Computed values

| Crystal | System | Theory | Remark | Result |
|---|---|---|---|---|
| Co(0001) with 1 ML of H in fcc hollow sites | HfCl4 adsorbed, 0.84 nm² surface unit cell | r2SCAN+rVV10 | - | minimum Hf(molecule)–H(surface) distance 3.57 Å; adsorbate net charge from Bader analysis -0.02 e |
| CCHCHCCHCC* → CHCCHCC* + CHC* on Mo(110) | - | rev-vdW-DF2 | this method missed its lab check | energy barrier for the surface reaction from the adsorbed initial state 0.95 eV |